| crystal | symmetry | case | theory | result |
|---|---|---|---|---|
| wurtzite BP | P63mc, No. 186 | -1.2% strain applied along the [0001] axis | DFT-r2SCAN | elastic strain energy 2.559 meV atom⁻¹; axial stress under uniaxial loading (tensile positive) -5.924 GPa |
| HgGa4P4Te | R3m, No. 160 | -1.2% (0001) biaxial strain | DFT-r2SCAN | elastic strain energy 3.276 meV atom⁻¹; mean biaxial stress (tension positive) -1.920 GPa |
| Al5C3N | P63mc, No. 186 | +0.5% strain applied along the [11-20] axis | DFT (LDA) | elastic strain energy 0.243 meV atom⁻¹; axial stress under uniaxial loading (tensile positive) 1.472 GPa |
| zinc-blende MgSe | - | +1.2% (111) biaxial strain | MACE-MPA-0 (machine-learned potential) | elastic strain energy 2.228 meV atom⁻¹; mean biaxial stress (tension positive) 1.082 GPa |
| MAX-phase Ti2CGe | - | +0.5% (10-10) biaxial strain | MACE-MPA-0 (machine-learned potential) | elastic strain energy 0.580 meV atom⁻¹; mean biaxial stress (tension positive) 1.387 GPa |
| LaBiAl2O6 | Imm2, No. 44 | -3% strain applied along the [100] axis | DFT (LDA) | elastic strain energy 10.66 meV atom⁻¹; axial stress under uniaxial loading (tensile positive) -11.04 GPa |
| beta-cristobalite SiO2 | I-42d, No. 122 | +2% strain applied along the [110] axis | PET-MAD-S 1.6+D3(BJ) (machine-learned potential) | elastic strain energy 1.356 meV atom⁻¹; axial stress under uniaxial loading (tensile positive) 1.230 GPa |
| rock-salt YN | Fm-3m, No. 225 | -3% strain applied along the [001] axis | PET-OMAD-S (machine-learned potential) | elastic strain energy 14.03 meV atom⁻¹; axial stress under uniaxial loading (tensile positive) -11.04 GPa |